Calculated properties

formula  space group  case  functional  surface energy [J/m2]
ordered PtGe0.5Si0.5  Pmn21, orthorhombic  (100)-oriented surface, 7.3 Å film  PET-OMat-S (machine-learned potential)  1.18